Computed values

Task: estimate the r2SCAN result for Pd7Ge2Sb (I4/mmm).
Answer: ħω_p (intraband, unscreened) 4.93 eV, lowest principal unscreened plasma frequency 4.59 eV, first (lowest) plasmon energy 13.58 eV, plasmonic figure of merit −ε′/ε″ at 633 nm 0.14, solar absorptance at zero transmittance 39 % and daylight transmittance of a 10 nm film 25 %